Computed values

bare W(110), (cyclopentadienyl)tris(dimethylamido)hafnium adsorbed on a full inhibitor layer of benzenethiol (bound by PhSH → C6H5* + S* + ½ H2; 2.0 per nm²), 1.48 nm² cell by transition-state theory on rev-vdW-DF2//r²SCAN+rVV10 (remark: not checked against measurements; with estimated vibrations) => Arrhenius E_des for intact molecular desorption at 250 °C 0.78 eV, log10 k_des (k_des in s⁻¹) for desorption of the intact molecule at 150 °C 9.8, log10 k_des (k_des in s⁻¹) for desorption of the intact molecule at 250 °C 11.6, log10 k_des (k_des in s⁻¹) for desorption of the intact molecule at 350 °C 12.8
amorphous SiO₂ with 4.1 OH/nm², tricarbonyl(cycloheptatriene)molybdenum adsorbed on a full inhibitor layer of butylphosphonic acid (bound by BuPO3H2 + OH* → PC4H10O3* + H2O; 3.4 per nm²), A = 1.45 nm² per cell by transition-state theory on r²SCAN+rVV10 (remark: not checked against measurements; one patch of a glass that a learned potential made; the slab has a lower form; with estimated vibrations) => Arrhenius E_des for intact molecular desorption at 250 °C 0.53 eV, log10 of the prefactor of molecular desorption in s⁻¹ at 250 °C 17.9, log10 k_des (k_des in s⁻¹) for desorption of the intact molecule at 150 °C 11.5, log10 k_des (k_des in s⁻¹) for desorption of the intact molecule at 250 °C 12.8
amorphous Si3N4 with 4.3 NH2 and 4.3 NH per nm², bis(ethylcyclopentadienyl)ruthenium adsorbed on a full inhibitor layer of butylamine (bound by BuNH2 → C4H11N*; 1.7 per nm²), 1.16 nm² cell by transition-state theory on optB88-vdW//r²SCAN+rVV10 (remark: not checked against measurements; one patch of a glass that a learned potential made; the reference layer relaxed to a lower form; the slab has a lower form; with estimated vibrations) => Arrhenius E_des for intact molecular desorption at 250 °C 1.26 eV, log10 k_des (k_des in s⁻¹) for desorption of the intact molecule at 150 °C 3.3, log10 k_des (k_des in s⁻¹) for desorption of the intact molecule at 250 °C 6.1, log10 k_des (k_des in s⁻¹) for desorption of the intact molecule at 350 °C 8.1
amorphous HfO₂ with 6.7 OH/nm², tricarbonyl(1,3-cyclohexadiene)ruthenium adsorbed, A = 1.19 nm² per cell by transition-state theory on HSE06-D3(BJ)//r²SCAN+rVV10 (remark: not checked against measurements; one patch of a glass that a learned potential made) => Arrhenius E_des for intact molecular desorption at 250 °C 1.15 eV, log10 k_des (k_des in s⁻¹) for desorption of the intact molecule at 150 °C 4.2, log10 k_des (k_des in s⁻¹) for desorption of the intact molecule at 250 °C 6.9, log10 k_des (k_des in s⁻¹) for desorption of the intact molecule at 350 °C 8.6, log10 k_des (k_des in s⁻¹) for desorption of the intact molecule at 450 °C 9.9